First-principles data

| formula | symmetry | method | remark | formation enthalpy [eV atom⁻¹] |
|---|---|---|---|---|
| Hf3Zr3GeSi2 | P-62m | LDA | - | -0.69 |
| InAlPSb | P3m1 | RPA@r2SCAN | - | -0.28 |
| Ti2S3Se | C2/m | rev-vdW-DF2 | - | -1.39 |
| CoNiAgCu | Pmm2 | PBEsol | - | 0.28 |
| MgCoGe | P4/nmm | PBEsol | - | -0.33 |
| K2PdH6 | Fm-3m | RPA@r2SCAN | - | -0.22 |
| Zn3PdGa2Al3 | P-62m | HSE06 | - | -0.19 |
| HfAuSi2 | P4/nmm | rev-vdW-DF2 | doubtful: it includes the strain energy of another functional's geometry | -0.35 |
| Sc2IrCu | Fm-3m | vdW-DF3-opt1 | - | -0.74 |
| Ce2MnRuSi2 | P-4m2 | MACE-MPA-0 (machine-learned potential) | - | -0.65 |
| InGa3N3Sb | Cm | LDA | doubtful: it includes the strain energy of another functional's geometry | -0.25 |
| ScB2N3 | P63/m | rVV10 | - | -1.10 |
| Hg4SSeTe2 | I-4 | N12 | - | -0.13 |
| Ba2Pt2Pd2Sb3 | I-4m2 | HSE06 | - | -0.94 |
| NbCo2Pb | Fm-3m | r2SCAN | - | 0.18 |
| C28H14O6 | P21/c | rVV10 | - | -0.30 |
| Hf2Ir2Co2InGa | I-4 | PET-OMat-S (machine-learned potential) | - | -0.50 |
| TlAlPAs | Cm | r2SCAN | - | -0.26 |
| XeBr2 | I4/mmm | rVV10 | - | -0.16 |
| NdZnAl | P-62m | SevenNet-l3i5 (machine-learned potential) | - | -0.44 |
| Cu2In3Bi2 | C2/m | optB88-vdW | doubtful: it includes the strain energy of another functional's geometry | 0.15 |
| PtCoNiSi6 | Imm2 | r2SCAN+rVV10 | doubtful: it includes the strain energy of another functional's geometry | -0.43 |
| TiTa2SnS8 | P2/m | r2SCAN+D3(BJ)-ATM | - | -1.13 |
| ScAlO3 perovskite | - | r2SCAN | - | -3.62 |
| LiSeAsS | Cm | GAM | - | -0.48 |
| Ag12Bi3Sn | P4/mmm | TM | - | 0.02 |
| LaNiGaSi | Cmcm | HSE06 | - | -0.79 |
| Al4As3Sb | P-4m2 | PET-OMAD-S (machine-learned potential) | - | -0.33 |
| MgHgZnTe3 | Imm2 | r2SCAN | - | -0.59 |
| SrHfTeO6 | P312 | r2SCAN | - | -2.65 |
| Hf2S3Te | P3m1 | rev-vdW-DF2 | - | -1.48 |
| Au5BiS4 | P-1 | PET-OMat-S (machine-learned potential) | - | -0.08 |